At the DFT-r2SCAN level, calcite-type AlBO<sub>3</sub> (R-3c) shows a crystal density of 3.60 g/cm³, a formation energy with respect to competing phases of 1 meV per atom and a cohesive energy (E<sub>coh</sub>) of 6.62 eV atom⁻¹.
According to DFT-r2SCAN, RhNiGe (P-62m) has a net spin moment of 0.00 Bohr magnetons per atom.
At the PBEsol level, Si: silicon with 3 B, 1 N and 1 H added, and 3 Si removed, in charge state −2, structure 17067d shows an energy change from the start of -0.80 eV.
According to r2SCAN+rVV10, CeSbH (P6<sub>3</sub>/mmc) has a formation energy from the elements of -0.86 eV atom⁻¹.